Simulation summary

an O vacancy near the interface of orthorhombic Hf0.5Zr0.5O2(100) on amorphous Al2O3, 2.9 Å into the amorphous Al2O3 from interface 2, at a site bonded to 3 Al by DFT (r2SCAN) (remark: one site in one model; one charge is only metastable; the glass itself may hold the carrier; a lower structure may be missing; the same calculation in HSE06 missed its lab check) → transition level above valence band of orthorhombic Hf0.5Zr0.5O2 (+2/+1) 4.86 eV
hydrogen interstitial near the interface between orthorhombic Hf0.5Zr0.5O2(100) and amorphous SiO2, 1.8 Å into the amorphous SiO2 from interface 1, bonded to 1 O at charge +1, bonded to 1 Si at charge -1 by DFT (r2SCAN) (remark: one site in one model; the same calculation in HSE06 missed its lab check) → transition level above valence band of orthorhombic Hf0.5Zr0.5O2 (+1/-1) 2.84 eV